tetragonal Hf4RhZn3 in #123 by r2SCAN → hafnium 5d occupation number per atom 3.4, occupied Hf 5d band center relative to the Fermi level -2.35 eV, rhodium 4d occupation number per atom 8.3, occupied Rh 4d band center relative to the Fermi level -3.38 eV, zinc 3d occupation number per atom 9.9, occupied Zn 3d band center relative to the Fermi level -7.56 eV